{"compound": "Si₀.₉₁Al₀.₀₉O₀.₈₂N₀.₇₆ glass", "method": "r2SCAN+rVV10", "remark": "a learned potential made the glass", "gravimetric density [g/cm³]": 2.746, "Young's modulus (Y) [GPa]": 159, "average coordination number of the cations": 4.00, "average bond distance [Å]": 1.703, "ΔE_form [eV/atom]": -1.96}
{"compound": "Se₄₁Ge₃₅As₂₄ glass", "method": "r2SCAN+D3", "remark": "a learned potential made the glass", "energy of formation per atom [eV/atom]": -0.0565}
{"compound": "glassy B₃₂Cu₃₁Zr₁₉W₁₈", "method": "DFT (r2SCAN)", "remark": "a learned potential made the glass", "gravimetric density [g/cm³]": 9.532, "average coordination number Z": 11.1, "average bond distance [Å]": 2.589, "ΔE_form [eV/atom]": -0.0949}
{"compound": "amorphous Si70Ca22Al8 oxide", "method": "DFT (r2SCAN)", "remark": "a learned potential made the glass", "ε(0)": 6.26}
{"compound": "Te₄₅Ge₂₈As₂₂Sb₅ glass", "method": "r2SCAN with HSE06's shift", "remark": "a learned potential made the glass", "real part of the refractive index at 1550 nm": 4.385}
{"compound": "amorphous Si37Mg36Al27 oxide", "method": "DFT (r2SCAN)", "remark": "a learned potential made the glass", "energy of formation per atom [eV/atom]": -2.976}
{"compound": "ZnO-In₂O₃-WO₃ glass (molar ratio 62.1:14.9:23)", "method": "DFT (r2SCAN)", "remark": "a learned potential made the glass", "ε(0)": 15.4}
{"compound": "ZnO-WO₃-SiO₂ glass (molar ratio 71:20:9)", "method": "r2SCAN with HSE06's shift", "remark": "a learned potential made the glass", "real part of the refractive index at 633 nm": 1.951}